Simulation summary

Q: What does r2SCAN give for orthorhombic Y6IrCd5 (Immm, No. 71)?
A: The shear modulus μ is 31 GPa and the E is 81 GPa.

Q: What does r2SCAN+rVV10 give for ScNbTc (P4/nmm)?
A: The shear modulus μ is 70 GPa and the E is 176 GPa.

Task: estimate the r2SCAN result for rhombohedral CaSc3Ni8 (R3m, No. 160).
Answer: shear modulus μ 56 GPa and E 147 GPa

Task: estimate the r2SCAN result for LiPd6In8 (R-3).
Answer: shear modulus μ 41 GPa and E 107 GPa

Q: What does r2SCAN+rVV10 give for Nd4AsTe3 (Cmmm)?
A: The shear modulus μ is 34 GPa and the E is 87 GPa.

Q: What does r2SCAN give for rhombohedral Cu3RuO6 (R-3, No. 148)?
A: The shear modulus μ is 71 GPa and the E is 186 GPa.

Q: What does r2SCAN give for tetragonal Ni3PtAl4 (P4/mmm, No. 123)?
A: The shear modulus μ is 65 GPa and the E is 175 GPa.

Task: estimate the r2SCAN result for MgZn4Te5 (P3m1).
Answer: shear modulus μ 21 GPa and E 55 GPa

Q: What does r2SCAN give for tetragonal TaMoN (P4/nmm, No. 129)?
A: The shear modulus μ is 183 GPa and the E is 462 GPa.

Task: estimate the r2SCAN result for NiCoAs2S2 (P21).
Answer: shear modulus μ 87 GPa and E 211 GPa

Task: estimate the r2SCAN result for monoclinic Ba2Mg3Si4 (C2/m, No. 12).
Answer: shear modulus μ 42 GPa and E 100 GPa

Q: What does r2SCAN give for orthorhombic SrSi6 (Cmcm, No. 63)?
A: The shear modulus μ is 55 GPa and the E is 135 GPa.